crystal  space group  system  method  remark  density of states within about 0.4 eV of the Fermi level [states/eV per atom]
ZrRh₂Cu  Fm3̄m  V_Zr[0], 32-atom simulation cell  r²SCAN  -  0.735
TiIrO4  I41md  -  BLYP  doubtful: the average over energy may be far from the value at the Fermi level itself, and can even change the other way  0.437
OsSi  Pm3̄m  Cu_Os, substitution level 1/16  r²SCAN+SOC  -  0.199
ScZr₄TiSi₄  P4/m  Ge_Si, substitution level 1/16  HSE  -  0.611